detailed balance with unit sticking on RPBE//rev-vdW-DF2 gives CH3 on (010)-oriented ScSi with a mixed Sc/Si terminating layer (crystal axes chosen so that c < a < b) (remark: the same calculation in rev-vdW-DF2 missed its lab check on binding energies; the program warned about an electronic state) a lg(k_des/s⁻¹) at T = 200 °C of -3.5, a lg(k_des/s⁻¹) at T = 300 °C of -0.2 and a lg(k_des/s⁻¹) at T = 400 °C of 2.1.